Calculated properties

| compound | space group | functional | remark | mean distance from the Ti site to its first shell of neighbours [Å] |
|---|---|---|---|---|
| Ti3PtS4Te4 | P2/m | r²SCAN+rVV10 | doubtful: the result may have an error that comes from the set-up or the analysis | 2.574 |